Computed values

When Zn₂GeS₄ (space group I4̄) is calculated with DD-RSH-CAM with spin-orbit coupling, the calculated DD-RSH-CAM direct–fundamental gap difference Eg,dir − Eg is 0.00 eV. When Ca3V2O8 (space group C2/m) is calculated with DD-RSH-CAM, the calculated DD-RSH-CAM direct–fundamental gap difference Eg,dir − Eg is 0.17 eV. We ran DD-RSH-CAM with spin-orbit coupling on BaY₂F₈ (space group C2/m) and found that its calculated DD-RSH-CAM direct–fundamental gap difference Eg,dir − Eg is 0.04 eV. We ran DD-RSH-CAM with spin-orbit coupling on Mg3Se2S (space group Cc) and found that its calculated DD-RSH-CAM direct–fundamental gap difference Eg,dir − Eg is 0.00 eV. When Na₃AlAs₂ (space group Ibam) is calculated with DD-RSH-CAM with spin-orbit coupling, the calculated DD-RSH-CAM direct–fundamental gap difference Eg,dir − Eg is 0.09 eV. When Mg₂TiO₄ (space group C2/m) is calculated with DD-RSH-CAM, the calculated DD-RSH-CAM direct–fundamental gap difference Eg,dir − Eg is 0.00 eV. We ran DD-RSH-CAM with spin-orbit coupling on CsPbLaF₆ (space group Imm2) and found that its calculated DD-RSH-CAM direct–fundamental gap difference Eg,dir − Eg is 0.04 eV. We ran DD-RSH-CAM with spin-orbit coupling on chalcopyrite BeSiAs₂ and found that its calculated DD-RSH-CAM direct–fundamental gap difference Eg,dir − Eg is 0.02 eV. We ran DD-RSH-CAM with spin-orbit coupling on In₂SiTe₆ (space group C2/c) and found that its calculated DD-RSH-CAM direct–fundamental gap difference Eg,dir − Eg is 0.12 eV. When Mg₂HgSeS₂ (space group Cmc2₁) is calculated with DD-RSH-CAM with spin-orbit coupling, the calculated DD-RSH-CAM direct–fundamental gap difference Eg,dir − Eg is 0.00 eV. We ran DD-RSH-CAM with spin-orbit coupling on Ca2Hf3O8 (space group C2/m) and found that its calculated DD-RSH-CAM direct–fundamental gap difference Eg,dir − Eg is 0.13 eV. We ran DD-RSH-CAM with spin-orbit coupling on SrSiO3 (space group P-1) and found that its calculated DD-RSH-CAM direct–fundamental gap difference Eg,dir − Eg is 0.00 eV. We ran DD-RSH-CAM with spin-orbit coupling on ferroelectric LiNbO₃ (space group R3c) and found that its calculated DD-RSH-CAM direct–fundamental gap difference Eg,dir − Eg is 0.10 eV. We ran DD-RSH-CAM with spin-orbit coupling on ordered Ge₀.₁₂₅Si₀.₈₇₅ (space group P4̄3m) and found that its calculated DD-RSH-CAM direct–fundamental gap difference Eg,dir − Eg is 0.00 eV. We ran DD-RSH-CAM with spin-orbit coupling on Cu₂GaAlO₄ (space group P3̄m1) and found that its calculated DD-RSH-CAM direct–fundamental gap difference Eg,dir − Eg is 1.44 eV. When TaSb3O7 (space group P1) is calculated with DD-RSH-CAM with spin-orbit coupling, the calculated DD-RSH-CAM direct–fundamental gap difference Eg,dir − Eg is 0.06 eV.